optB88-vdW run on SnY3Te2 (C2/c), I substitutional on Te (I_Te) (site 2 of 2), 1-in-12 replacement (remark: doubtful: it includes the strain energy of another functional's geometry) finished: energy of substitution = 0.97 eV
rev-vdW-DF2 run on Pd9TaMg2 (P4/mmm), Zn substitutional on Mg (Zn_Mg), 1-in-8 replacement (remark: doubtful: it includes the strain energy of another functional's geometry) finished: energy of substitution = 0.48 eV
r2SCAN+D3(BJ)-ATM run on Pd6Ba2BAs (R-3m), P substitutional on B (P_B), 1-in-4 replacement (remark: doubtful: it includes the strain energy of another functional's geometry) finished: energy of substitution = -1.29 eV
MS1 run on Al2IrHf (Cmcm), Au substitutional on Ir (Au_Ir), 1-in-8 replacement (remark: doubtful: it includes the strain energy of another functional's geometry) finished: energy of substitution = 0.36 eV
r²SCAN run on Pb7S4Se3 (Cm), Au substitutional on Pb (Au_Pb) (site 7 of 7), 1-in-21 replacement finished: energy of substitution = 2.23 eV
TM run on TaZrHfSi6 (P2), Pb substitutional on Ta (Pb_Ta), 1-in-4 replacement (remark: doubtful: it includes the strain energy of another functional's geometry) finished: energy of substitution = 4.83 eV
optPBE-vdW run on Pd2Ge (P31m), Sn substituting for Pd (11-fold site), 1 in 18 (remark: doubtful: it includes the strain energy of another functional's geometry) finished: energy of substitution = 1.41 eV
HSE06 run on Ta2TiB4 (Immm), W substitutional on Ta (W_Ta), 1-in-10 replacement finished: energy of substitution = 0.99 eV
optB88-vdW run on Nb2C (P-3m1), Au substitutional on Nb (Au_Nb), 1-in-18 replacement (remark: doubtful: it includes the strain energy of another functional's geometry) finished: energy of substitution = 2.13 eV
MACE-MPA-0 (machine-learned potential) run on AuSnSbTe3 (P21/m), Br substituting for Te (next to 3 Au, 1 Sb and 2 Sn), 1 in 12 finished: energy of substitution = -0.85 eV
N12 run on hcp Ru (P63/mmc), Be substituting for Ru, 1 in 36 finished: energy of substitution = 0.55 eV
PET-OMat-S (machine-learned potential) run on Y4SiSb2 (I-42d), Bi substitutional on Sb (Bi_Sb), 1-in-8 replacement finished: energy of substitution = 0.65 eV